DFT results

Compound  Space group  Case  Method  Result
Gd3CuO6  P-1  -  r2SCAN+U  maximum phonon frequency ω$_{max}$ at the Gamma point (no NAC) 629 cm^-1; fraction of the total IR intensity in the strongest line 20 %; band strength A of the most intense infrared absorption 1507 km/mol per formula unit; total integrated infrared absorption intensity per unit volume 55.05 km/mol per Å³; strongest IR peak wavenumber 313 cm^-1
HfZr4N  C2/c  -  r2SCAN meta-GGA  average volume per atom 19.9 Å^3/atom
AlGeO$_3$  P$\bar{3}$1m  gap: G0W0  G₀W₀@r2SCAN  calculated E$_g$^dir (G0W0, no excitonic effects) 6.24 eV
Ge$_5$Te$_6$  P$\bar{3}$m1  -  r2SCAN+rVV10  average volume per atom 27.2 Å^3/atom